First-principles data

Zr4SnN3 [P63/mmc] by r2SCAN meta-GGA => Drude plasma frequency 4.25 eV, Fermi velocity vF (rms) 5.33 ×10⁵ m/s, ρλ 15.3 ×10⁻¹⁶ Ω m², ωp,min 3.53 eV, highest plasma frequency ωp in any direction 4.56 eV, ρ × λ (best axis) 13.1 ×10⁻¹⁶ Ω m²
NaCu2VSe4 [#111] by HSE06 hybrid DFT => calculated lowest direct bandgap 1.86 eV, calculated band gap in the presence of spin-orbit coupling 1.63 eV
NiRhGaAl [#47] by r2SCAN meta-GGA => mean Ni Bader volume 13.9 Å^3, mean Rh Bader volume 19.4 Å^3, mean Ga Bader volume 12.0 Å^3, mean Al Bader volume 5.6 Å^3
Sr2Y2Sn2S [I4/mmm] by r2SCAN meta-GGA => Drude plasma frequency 1.77 eV, Fermi velocity vF (rms) 4.63 ×10⁵ m/s, ρλ 77.8 ×10⁻¹⁶ Ω m², ωp,min 1.29 eV, highest plasma frequency ωp in any direction 1.97 eV, ρ × λ (best axis) 65.6 ×10⁻¹⁶ Ω m²
Tl5NbS4Cl2 [Amm2] by r2SCAN+rVV10 => cell volume per atom 30.5 A^3/atom
ScNi6Si4 [P-6m2] by r2SCAN meta-GGA => main component Vzz of the EFG tensor at Sc -2.26 ×10²¹ V/m², quadrupole asymmetry parameter for scandium 0.00, Sc NQCC (absolute value) 12.0 MHz, highest nuclear quadrupole resonance frequency of scandium 2.58 MHz
Pt8Si2B [#12] by r2SCAN meta-GGA => reflectance at 450 nm 57 %, reflectance at 550 nm 62 %, reflectance at 633 nm 61 %, reflectance at 650 nm 61 %
Zr3RuCu [#63] by r2SCAN meta-GGA => main component Vzz of the EFG tensor at Ru 1.11 ×10²¹ V/m², quadrupole asymmetry parameter for ruthenium 0.23, Ru NQCC (absolute value) 12.3 MHz, highest nuclear quadrupole resonance frequency of ruthenium 3.66 MHz, main component Vzz of the EFG tensor at Cu -2.18 ×10²¹ V/m², quadrupole asymmetry parameter for copper 0.02